Ag2Cu2AsO6 (space group C2/m) | r²SCAN | 46 component of the elastic stiffness tensor in Voigt notation -0.9 GPa
Sr3Cu4Zn4 (space group Immm) | r²SCAN | 11 component of the elastic stiffness tensor in Voigt notation 67.6 GPa | 12 component of the elastic stiffness tensor in Voigt notation 31.6 GPa | 13 component of the elastic stiffness tensor in Voigt notation 44.8 GPa | 22 component of the elastic stiffness tensor in Voigt notation 82.9 GPa | 23 component of the elastic stiffness tensor in Voigt notation 51.2 GPa | 33 component of the elastic stiffness tensor in Voigt notation 75.3 GPa
TmPS (space group Pnma) | r²SCAN | 11 component of the elastic stiffness tensor in Voigt notation 200 GPa | 12 component of the elastic stiffness tensor in Voigt notation 13.0 GPa | 13 component of the elastic stiffness tensor in Voigt notation 52.2 GPa | 22 component of the elastic stiffness tensor in Voigt notation 225 GPa | 23 component of the elastic stiffness tensor in Voigt notation 42.4 GPa | 33 component of the elastic stiffness tensor in Voigt notation 178 GPa
SrIrO4 (space group Pbcm) | r²SCAN | 11 component of the elastic stiffness tensor in Voigt notation 184 GPa | 12 component of the elastic stiffness tensor in Voigt notation 67.7 GPa | 13 component of the elastic stiffness tensor in Voigt notation 82.1 GPa | 22 component of the elastic stiffness tensor in Voigt notation 297 GPa | 23 component of the elastic stiffness tensor in Voigt notation 61.7 GPa | 33 component of the elastic stiffness tensor in Voigt notation 320 GPa
Y3Sb2P (space group P-3m1) | r2SCAN+rVV10 | 11 component of the elastic stiffness tensor in Voigt notation 128 GPa | 12 component of the elastic stiffness tensor in Voigt notation 37.3 GPa | 13 component of the elastic stiffness tensor in Voigt notation 52.5 GPa | 33 component of the elastic stiffness tensor in Voigt notation 121 GPa | 44 component of the elastic stiffness tensor in Voigt notation 63.6 GPa | 14 component of the elastic stiffness tensor in Voigt notation 19.3 GPa
La2GaAs (space group Cmcm) | r2SCAN+rVV10 | 11 component of the elastic stiffness tensor in Voigt notation 109 GPa | 12 component of the elastic stiffness tensor in Voigt notation 43.4 GPa | 13 component of the elastic stiffness tensor in Voigt notation 47.5 GPa | 22 component of the elastic stiffness tensor in Voigt notation 84.7 GPa | 23 component of the elastic stiffness tensor in Voigt notation 32.9 GPa | 33 component of the elastic stiffness tensor in Voigt notation 111 GPa
Fe3Ni20B6 (space group Fm-3m) | r²SCAN | 11 component of the elastic stiffness tensor in Voigt notation 361 GPa | 12 component of the elastic stiffness tensor in Voigt notation 183 GPa | 44 component of the elastic stiffness tensor in Voigt notation 104 GPa
MnPt3O6 (space group Cmmm) | r2SCAN+U | 11 component of the elastic stiffness tensor in Voigt notation 360 GPa | 12 component of the elastic stiffness tensor in Voigt notation 170 GPa | 13 component of the elastic stiffness tensor in Voigt notation 132 GPa | 22 component of the elastic stiffness tensor in Voigt notation 356 GPa | 23 component of the elastic stiffness tensor in Voigt notation 152 GPa | 33 component of the elastic stiffness tensor in Voigt notation 333 GPa
GdPt (space group Pnma) | r²SCAN | 44 component of the elastic stiffness tensor in Voigt notation 44.7 GPa | 55 component of the elastic stiffness tensor in Voigt notation 29.9 GPa | 66 component of the elastic stiffness tensor in Voigt notation 41.7 GPa
Nb3Mo(PO4)6 (space group R3) | r2SCAN+U | 15 component of the elastic stiffness tensor in Voigt notation -1.6 GPa
Sc6NbAl5 (space group Immm) | r²SCAN | 11 component of the elastic stiffness tensor in Voigt notation 175 GPa | 12 component of the elastic stiffness tensor in Voigt notation 73.1 GPa | 13 component of the elastic stiffness tensor in Voigt notation 7.5 GPa | 22 component of the elastic stiffness tensor in Voigt notation 115 GPa | 23 component of the elastic stiffness tensor in Voigt notation 69.3 GPa | 33 component of the elastic stiffness tensor in Voigt notation 177 GPa
Y6AsP5 (space group C2/m) | r²SCAN | 11 component of the elastic stiffness tensor in Voigt notation 168 GPa | 12 component of the elastic stiffness tensor in Voigt notation 42.6 GPa | 13 component of the elastic stiffness tensor in Voigt notation 54.4 GPa | 22 component of the elastic stiffness tensor in Voigt notation 168 GPa | 23 component of the elastic stiffness tensor in Voigt notation 54.6 GPa | 33 component of the elastic stiffness tensor in Voigt notation 155 GPa